Q: What does DD-RSH-CAM give for the point defect V_O in monoclinic Ba2 F4 O3 W1 in Cc (site 4a at 0.06 0.41 0.18) (remark: further charges may be stable)?
A: The (+/2+) charge transition level above the VBM is 4.57 eV, the (+/2+) charge transition level below the CBM is 2.83 eV, the (0/+) charge transition level above the VBM is 6.55 eV and the (0/+) charge transition level below the CBM is 0.85 eV.

Q: What does DFT (r2SCAN) give for the (Ti_Al–Ge_Al) defect complex in sapphire (Al2O3) (remark: some electrons of Ge_Al–Ti_Al(-3) may be the host's own)?
A: The (3-/2-) charge transition level above the VBM is 6.96 eV and the (4-/3-) charge transition level above the VBM is 7.12 eV.

Task: estimate the r2SCAN+rVV10 with HSE06 band edges result for the point defect Li_Mg in tetragonal Cu2 Mg1 Sn1 Te4 in I-4.
Answer: (-/0) charge transition level above the VBM 0.05 eV and (-/0) charge transition level below the CBM 0.66 eV

Q: What does DD-RSH-CAM give for C on O's site in Ge(SO3)2 in P21/c (site 4e at 0.28 0.17 0.97)?
A: The (0/+) charge transition level above the VBM is 3.98 eV, the (0/+) charge transition level below the CBM is 3.29 eV, the (-/0) charge transition level above the VBM is 4.92 eV, the (-/0) charge transition level below the CBM is 2.36 eV, the (2-/-) charge transition level above the VBM is 6.22 eV and the (2-/-) charge transition level below the CBM is 1.05 eV.